| compound | space group | method | result |
|---|---|---|---|
| LiTl$_2$VCl$_6$ | C2/m | r2SCAN+U+rVV10 | sizes of spin moments (with spin-orbit coupling, V) 1.73 μB |
| KGdPo2 | R-3m | r2SCAN+rVV10 | electron density of states mass 1.4 m_e; effective density of conduction states at 300 K 4.1e+19 per cm³; distance to the next conduction band of its spin 0.01 eV; hole mass 0.52 m_e; hole density of states mass 0.91 m_e; effective density of valence states at 300 K 2.2e+19 per cm³ |
| YSbBr6 | C2 | r2SCAN+rVV10 shifted to the HSE06 gap | refractive index at long wavelengths 2.13; electronic permittivity 4.56; refractive index at 589 nm 2.25; birefringence at long wavelengths 0.063; birefringence at 589 nm 0.079; Abbe number 12 |
| Nb$_2$MoRu | P4/mmm | r2SCAN meta-GGA | volume 16.2 Å³ per atom |
| SrMg$_{30}$MnO$_{32}$ | P4/mmm | r2SCAN+U | effective density of valence states at 300 K 5.9e+20 per cm³; distance to the next valence band of its spin 0.14 eV; distance to the valence top of the other spin 1.94 eV |
| K$_4$Np$_3$PuS$_8$ | R$\bar{3}$m | r2SCAN+rVV10 | mean Bader basin volume (K) 21.0 Å³; mean Bader basin volume (Np) 21.2 Å³; mean Bader basin volume (Pu) 21.0 Å³; mean Bader basin volume (S) 32.9 Å³ |
| TlSn$_2$Cl$_6$ | C2/m | r2SCAN+rVV10 | mean Bader charge (Tl) 0.78 e; mean Bader charge (Sn) 1.48 e; mean Bader charge (Cl) -0.62 e |
| Sr3YS4 | Cmmm | r2SCAN+rVV10 | states at the Fermi level 0.23 per eV per atom |
| Pd$_4$GaBi$_5$ | C2/m | r2SCAN meta-GGA | plasma frequency 4.06 eV; rms Fermi velocity 6.16 ×10⁵ m/s; resistivity times mean free path 19.9 ×10⁻¹⁶ Ω m²; lowest plasma frequency 2.88 eV; highest plasma frequency 5.07 eV; resistivity times mean free path along best axis 14.1 ×10⁻¹⁶ Ω m² |
| MnNiRuSn | F-43m | r2SCAN meta-GGA | log moment slope with log volume 0.23; hydrostatic bulk modulus 176 GPa |
| C$_9$H$_{15}$N$_5$O$_3$ | P$\bar{1}$ | r2SCAN+rVV10 | elastic constant (C24) -4.5 GPa; elastic constant (C25) -0.1 GPa; elastic constant (C26) 13.2 GPa; elastic constant (C34) -5.5 GPa; elastic constant (C35) 6.0 GPa; elastic constant (C36) -1.8 GPa |
| Y2Co4AlGe3 | P-4m2 | r2SCAN meta-GGA | largest spin moment within a sphere 1.30 μB |
| Sr$_3$P$_2$F | C2/c | r2SCAN+rVV10 | energy above hull 86 meV/atom; cohesive energy 4.26 eV/atom; density 3.64 g/cm³ |
| YPdAuSi$_2$ | I$\bar{4}$m2 | r2SCAN meta-GGA | colour CIELAB (L*) 74; colour CIELAB (a*) 4; colour CIELAB (b*) 5; colour CIELAB (C*) 6 |
| C8H7F3O6PbS | P-1 | r2SCAN+rVV10 shifted to the HSE06 gap | refractive index at 589 nm (at 38° from b) 1.58; refractive index at 589 nm (at 27° from a) 1.93; refractive index at 589 nm (at 30° from c) 2.12 |
| NaLi$_2$Sb | Fm$\bar{3}$m | HSE06 hybrid DFT | calculated least direct gap 2.40 eV; calculated band gap with spin-orbit coupling 1.01 eV; calculated least direct gap with spin-orbit coupling 2.18 eV |
| Mg$_2$CuZn$_2$ | Pmmn | r2SCAN meta-GGA | electrons per atom (filled shells, Cu 3d) 9.8; band centre from the Fermi level (filled shells, Cu 3d) -3.40 eV; electrons per atom (filled shells, Zn 3d) 10; band centre from the Fermi level (filled shells, Zn 3d) -7.58 eV |
| CsPaAt$_6$ | R$\bar{3}$m | r2SCAN+rVV10 | electrons per atom (filled shells, At 6p) 5.1; band centre from the valence band top (filled shells, At 6p) -1.86 eV |
| Ta$_3$CrAl$_2$C | Fd$\bar{3}$m | r2SCAN meta-GGA | formation energy -0.51 eV per atom |
| Nb$_3$Be$_2$ | P4/mbm | r2SCAN meta-GGA | mean Bader basin volume (Nb) 17.2 Å³; mean Bader basin volume (Be) 8.4 Å³ |
| CaYbCu$_2$Sb$_2$ | P$\bar{3}$m1 | HSE06 hybrid DFT | calculated band gap 0.00 eV |
| GdGaF$_6$ | R$\bar{3}$ | r2SCAN meta-GGA | formation energy -3.60 eV per atom |
| Pb3O(BO3)F | Pbcm | HSE06 hybrid DFT | calculated band gap 3.15 eV |
| Ca2Fe2O5 | Ima2 | r2SCAN+U | mean Bader charge (Ca) 1.59 e; mean Bader charge (Fe) 1.82 e; mean Bader charge (O) -1.36 e |
| Ba4SrFe3O12 | Im-3m | r2SCAN+U | calculated band gap 0.00 eV |
| La$_3$Al$_5$S$_{12}$ | Ia$\bar{3}$d | r2SCAN meta-GGA | electron density of states mass 0.60 m_e; effective density of conduction states at 300 K 1.2e+19 per cm³; distance to the next conduction band 0.13 eV; hole mass 1.5 m_e; hole density of states mass 2.6 m_e; effective density of valence states at 300 K 1.1e+20 per cm³ |
| YTi2Ru3 | P4/mmm | r2SCAN meta-GGA | wavelength (dip in reflectance) 510 nm; reflectance (dip in reflectance) 54 % |
| MnPtCu$_4$ | C2/m | r2SCAN meta-GGA | mean Bader basin volume (Mn) 10.8 Å³; mean Bader basin volume (Pt) 18.5 Å³; mean Bader basin volume (Cu) 11.8 Å³ |
| Sc$_2$ZrIr$_2$ | P$\bar{3}$m1 | r2SCAN meta-GGA | mean Bader basin volume (Sc) 11.7 Å³; mean Bader basin volume (Zr) 14.3 Å³; mean Bader basin volume (Ir) 30.9 Å³ |
| ThSi2 | P6/mmm | r2SCAN meta-GGA | permittivity at 633 nm (ε1) -16; permittivity at 633 nm (ε2) 19 |
| YbZn2P2 | P-3m1 | r2SCAN meta-GGA | absorption of a small sphere in water (400 to 700 nm) 5.1 μm²/μm³; absorption of a small sphere in water (700 to 1350 nm) 3.5 μm²/μm³ |
| Hf2Ti3TaN6 | C2/m | r2SCAN meta-GGA | states at the Fermi level per eV per atom of its element (Hf 5d) 0.32; states at the Fermi level per eV per atom of its element (Ti 3d) 0.97; states at the Fermi level per eV per atom of its element (Ta 5d) 0.65; states at the Fermi level per eV per atom of its element (N 2p) 0.12 |